Calculations on rhombohedral scandium chromium oxide ScCrO3 in R3c with r²SCAN yield a density of 4.58 g/cm³, an energy above competing phases of 39 meV/atom and a cohesive energy of 6.32 eV/atom.

Calculations on rhombohedral In2(CN2)3 in R-3c with r2SCAN+rVV10 yield a density of 3.80 g/cm³, an energy above competing phases of 1 meV/atom and a cohesive energy of 5.27 eV/atom.

Calculations on rhombohedral scandium nitride Sc2N in R-3m with GGA-PBEsol yield a density of 3.70 g/cm³, an energy above competing phases of 17 meV/atom and a states at Fermi level of 0.69 per eV per atom.

With r²SCAN, we obtain for BaGe7N10 in Pc a density of 5.21 g/cm³, an energy above competing phases of 29 meV/atom and a cohesive energy of 4.57 eV/atom.

Calculations on KMn4Se8 in R-3m with r²SCAN yield a density of 4.02 g/cm³, an energy above competing phases of 1 meV/atom, a cohesive energy of 3.42 eV/atom and a states at Fermi level of 0.37 per eV per atom.

With vdW-DF-cx, we obtain for trigonal Tl6TeS2 in P31m a density of 8.66 g/cm³ and an energy above competing phases of 9 meV/atom.

With r2SCAN+rVV10, we obtain for ZrO2 in P42/nmc a density of 6.09 g/cm³, an energy above competing phases of 20 meV/atom and a cohesive energy of 7.65 eV/atom. As measured, it has a density of 6.1 g/cm³ (tetragonal, theoretical density). As measured, ZrO2 (monoclinic, P21/c) has a cohesive energy of 7.63 eV per atom (atomization enthalpy at 298 K, thermochemical cycle).

With r²SCAN, we obtain for orthorhombic yttrium germanide Y3Ge7 in Cmmm a density of 6.22 g/cm³, an energy above competing phases of 89 meV/atom, a cohesive energy of 4.48 eV/atom and a states at Fermi level of 0.29 per eV per atom.

With r²SCAN, we obtain for TaNiPt2 in Pmmn a density of 18.09 g/cm³, an energy above competing phases of -46 meV/atom, a cohesive energy of 6.66 eV/atom and a states at Fermi level of 0.48 per eV per atom.

With r²SCAN, we obtain for monoclinic intermetallic Y2Sc3Rh2 in C2/c a density of 5.34 g/cm³, an energy above competing phases of 14 meV/atom and a states at Fermi level of 1.04 per eV per atom.

With r²SCAN, we obtain for tetragonal lanthanum rhodium palladium germanide LaRhPdGe2 in P4/nmm a density of 8.58 g/cm³, an energy above competing phases of 14 meV/atom, a cohesive energy of 5.15 eV/atom and a states at Fermi level of 0.58 per eV per atom.

With r2SCAN+rVV10, we obtain for monoclinic Cu2HgSnTeS3 in Cm a density of 6.04 g/cm³, an energy above competing phases of 69 meV/atom and a cohesive energy of 3.33 eV/atom.

Calculations on rhombohedral tin telluride Sn2Te3 in R-3 with rev-vdW-DF2 yield a density of 5.44 g/cm³ and an energy above competing phases of 191 meV/atom.

Calculations on cubic perovskite CaSnO3 with r²SCAN yield a density of 5.30 g/cm³, an energy above competing phases of 173 meV/atom and a cohesive energy of 5.10 eV/atom. Experimentally, CaSnO3 (perovskite type, Pnma) has a density of 5.572 g/cm³ (X-ray cell volume).

Calculations on orthorhombic calcium niobium oxide CaNb2O4 in Pbcm with r²SCAN yield a density of 5.47 g/cm³, an energy above competing phases of -80 meV/atom and a cohesive energy of 6.69 eV/atom.

With r²SCAN, we obtain for orthorhombic intermetallic Mg3Zn2Ga3 in Pmmm a density of 4.92 g/cm³, an energy above competing phases of 100 meV/atom, a cohesive energy of 2.14 eV/atom and a states at Fermi level of 0.33 per eV per atom.